Computed values

Within r²SCAN, Ca3Pd4Al2 (space group C2/m) is found to have an enthalpy of formation of -0.78 eV/atom.
Within r²SCAN, Sr2ZnGe3 (strontium zinc germanide) (space group P63/mmc, #194) is found to have an enthalpy of formation of -0.60 eV/atom.
Within r²SCAN, Sc3Ir6Si5 (scandium iridium silicide) (space group Pmmn, #59) is found to have an enthalpy of formation of -1.06 eV/atom.
the Pt-Ag-Au compound PtAg2Au (space group R-3m, #166) was studied in r²SCAN, where its enthalpy of formation equals -0.07 eV/atom.
Within r2SCAN+rVV10, the Ca-Zn-Bi compound Ca2ZnBi2 (space group P21/c, #14) is found to have an enthalpy of formation of -0.78 eV/atom.
Cs2NaVSe4 (space group P21/m) was studied in r2SCAN+rVV10, where its enthalpy of formation equals -1.26 eV/atom.
LaMnInTe3 (space group Pnma) was studied in r2SCAN+rVV10, where its enthalpy of formation equals -1.00 eV/atom.
the La-Cu-Sn compound La2CuSn4 (space group Amm2, #38) was studied in r²SCAN, where its enthalpy of formation equals -0.67 eV/atom.
Within r²SCAN, EuPdTeO6 (space group P312, #149) is found to have an enthalpy of formation of -1.57 eV/atom.
barium arsenide (Ba3As2) (space group I-42d, #122) was studied in r2SCAN+rVV10, where its enthalpy of formation equals -1.35 eV/atom.
Cm2SCl4 (space group C2/c) was studied in r²SCAN, where its enthalpy of formation equals -2.49 eV/atom.
Within r²SCAN, the Ba-Pd-In compound BaPd6In4 (space group P-6m2, #187) is found to have an enthalpy of formation of -0.58 eV/atom.
Within r²SCAN, the Mn-Cu-Ga compound Mn4Cu2Ga3 (space group P-6m2, #187) is found to have an enthalpy of formation of -0.16 eV/atom.
Within r2SCAN+rVV10, NbS2I2 (space group P-1, #2) is found to have an enthalpy of formation of -0.78 eV/atom.
Co2Ni (space group P-3m1) was studied in r²SCAN, where its enthalpy of formation equals 0.02 eV/atom.
ThMgAsN (space group R-3m, #166) was studied in r²SCAN, where its enthalpy of formation equals -1.49 eV/atom.